DFT-r2SCAN predicts that Cu on W's site in amorphous WSi2 (mean over sites) (remark: a learned potential made the glass) has a Bader charge of Cu of -0.17 e, a V_Bader(Cu) of 12.2 Å³, a m_Cu of 0.0 μ_B and a distance between Cu and the closest atom of 2.35 Å.

r2SCAN (VASP) predicts that interstitial Cu at the I3 (T2) stacking fault on (0001) in germanium (Ge) (P6₃/mmc) (in the q = +1 charge state) has a q_Bader(Cu) at the lowest-energy site in or beside the fault of 0.1 e, a minimum Cu–Ge separation for the most stable site at or adjacent to the fault of 2.446 Å, a Q_Bader(Cu), far from the fault of 0.1 e and a distance from Cu to its nearest Ge neighbor in the bulk-like region far from the fault of 2.442 Å.

r2SCAN on r2SCAN+rVV10 geometries gives a surface Cu atom (bonded to 9 Cu, and to Ti of the adsorbate; 0.2 Å below the adsorbate-free surface's top heavy atom) beside intact adsorbed TiBr4 on adsorbate-free Cu(111) (coverage = 1.14/nm2) a ground-state Bader charge of Cu of -0.35 e and a Cu Bader charge (core-hole state, incl. hole charge) of 0.10 e.

DFT-r2SCAN gives a Cl_O center in dicopper oxide (Cu₂O) (Pn-3m) (in the q = +1 charge state) a ⟨q_Bader⟩ over 4 Cu atoms at 2.1 Å from the defect centre of 0.50 e, a ⟨q_Bader⟩ over 12 Cu atoms at 3.5 Å from the defect centre of 0.56 e and a Bader effective charge of an individual O atom at a distance of 3.6 Å from the defect center of -1.10 e.

DFT-r2SCAN predicts that an extra Cu atom in amorphous LaAlO3 (charge +2, mean over cells' lowest sites) (remark: a learned potential made the glass) has a Bader charge of Cu of 1.08 e and a total spin moment of the cell of 1 μ_B.

DFT-r2SCAN gives vacancy-assisted Cu migration in tantalum disilicide (TaSi₂) (P6₂22) (occupying the Si lattice site, associated with a missing Si atom) a net atomic charge of Cu from Bader analysis, lowest-energy state of -0.32 e, a Cu magnetic moment in the lowest-energy configuration of 0.0 μ_B, a defect relaxation volume in the ground state of -0.1 Å³, a d_min(Cu-Si) in the lowest-energy configuration of 2.48 Å and a d_min(Cu-Ta) in the lowest-energy configuration of 2.65 Å.

DFT-r2SCAN gives vacancy-assisted Cu migration in tungsten disilicide (WSi₂) (I4/mmm) (occupying the Si lattice site, associated with a missing Si atom) a net atomic charge of Cu from Bader analysis, lowest-energy state of -0.16 e, a Cu magnetic moment in the lowest-energy configuration of 0.0 μ_B, a defect relaxation volume in the ground state of -1.2 Å³, a d_min(Cu-Si) in the lowest-energy configuration of 2.50 Å and a d_min(Cu-W) in the lowest-energy configuration of 2.63 Å.

DFT-r2SCAN gives substitutional Cu on the Ir site at the (111) intrinsic stacking fault in iridium (Ir) (Fm-3m) a net atomic charge of Cu from Bader analysis, site nearest the fault plane of 0.39 e, a nearest-neighbor distance of Cu on the site nearest the fault plane of 2.706 Å, a Q_Bader(Cu), far from the fault of 0.40 e, a Cu nearest-neighbour distance far from the fault plane of 2.711 Å and a relaxation volume far from the fault of -1.9 Å³.

r2SCAN (VASP) predicts that Cu interstitial at the (111) intrinsic stacking fault in gallium(III) phosphide (GaP) (F-43m) (in the q = +1 charge state) has a copper Bader net charge at the most energetically favourable site within the fault of 0.2 e, a closest copper–phosphorus contact at the energetically preferred site inside the fault of 2.287 Å, a Q_Bader(Cu), far from the fault of 0.3 e and a distance from Cu to its nearest P neighbor in the bulk-like region far from the fault of 2.391 Å.

DFT-r2SCAN predicts that a copper-for-boron substitution in tantalum boride TaB2 (P6/mmm) has a Bader charge on Cu of -0.78 e, a Cu site moment, m(Cu) of 0.0 μ_B, a trace of the relaxation volume tensor of 7.9 Å³ and a minimum Cu-B distance of 1.92 Å.

DFT-r2SCAN predicts that Cu on Nb's site in Nb2N (P-31m) has a Bader charge on Cu of -0.04 e, a Cu site moment, m(Cu) of 0.0 μ_B, a trace of the relaxation volume tensor of -2.2 Å³, a minimum Cu-N distance of 2.25 Å and a minimum Cu-Nb distance of 2.80 Å.

DFT-r2SCAN predicts that vacancy-assisted Cu migration in niobium(IV) carbide (NbC) (Fm-3m) (occupying the Nb lattice site, associated with a missing Nb atom) has a net atomic charge of Cu from Bader analysis, lowest-energy state of 0.66 e, a Cu magnetic moment in the lowest-energy configuration of 0.0 μ_B, a defect relaxation volume in the ground state of -4.1 Å³ and a d_min(Cu-C) in the lowest-energy configuration of 2.10 Å.